DFT results

SnI2O6F2, P substitutional on O (P_O) (site 1 of 3) in a sheet, 1 in 18; WC; cell spin magnetic moment: 1 μ_B; highest spin moment of any atom: 0.802 μ_B
CrSc2C2 (space group C2/m), Co substitutional on Cr (Co_Cr), 1 in 6; DFT-PBEsol; energy of substitution: -0.1 eV